crystal  space group  theory  magnetization [T]  DOS spin polarization at E$_{F}$ [%]
europium protactinium oxide (Eu$_{3}$PaO$_{6}$)  R-3, rhombohedral  r²SCAN  1.37  100